According to PET-OMAD-S (machine-learned potential), the (11-20) surface of GaAlSb2 (R3m) (4.4 Å film) has a γ_surf of 0.50 J/m². At the SevenNet-0 (machine-learned potential) level, cubic Zr3HfC4 (No. 221) shows a volume of 13.0 A^3/atom. According to r2SCAN, W2MoGe2Si4 (Fmm2) has a volume of 14.0 A^3/atom. According to PET-MAD-S 1.6+D3(BJ) (machine-learned potential), a Ba_Cs center in tetragonal Cd4CsAs3 (No. 123) (1 of 4 replaced) has a ΔE_sub of -1.08 eV. According to LDA, a slab model of the (110) surface of molybdenum (about 9 Å thick, with titanium in place of the outermost molybdenum) has a mean density of states in a window of roughly ±0.2 eV centred on E_F of 1.568 states/eV per atom. According to PBE+D3(BJ), the (11-20) facet of trigonal Zn2CdSSe2 (No. 156) (10.1 Å thick film) has a theoretical energy gap of 1.74 eV. According to PBE, a neutral Li vacancy (site 1 of 4) in Li4SiO4 (P-1) (54-atom cell, from the pure elements) has an E_f of 4.63 eV. According to EAM (force field), the (10-10) facet of hexagonal close-packed aluminum (7.4 Å thick film) has a γ_surf of 0.89 J/m². Measurements on Al (Fm-3m) find a mean surface energy of 0.98 J/m² (solid-vapor surface). At the MEAM (force field) level, the (110) facet of bcc iron (5.9 Å thick film) shows a γ_surf of 2.35 J/m². Experimentally, Fe (δ, Im-3m) has a mean surface energy of 1.91 J/m² (at melting point, in argon, zero creep). At the PBEsol level, a neutral Se vacancy (next to 4 In and 2 Sb) in a sheet of InSbSe3 (20-atom cell) shows a z_max − z_min of the atomic positions of 6.662 Å, an average displacement of first-nearest-neighbor atoms away from the defect site of 0.011 Å and a largest atomic shift in the host crystal of 0.410 Å. According to revTPSS, Mg3HgS3Se (Pm) has a theoretical largest spacing between adjacent energy levels near the Fermi level of 1.552 eV and a theoretical ε(lowest unoccupied) − ε(highest occupied) of 1.552 eV. At the PBE level, the (100) facet of monoclinic MgAuCa6 (No. 12) (5.9 Å thick film) shows a WF of 2.80 eV.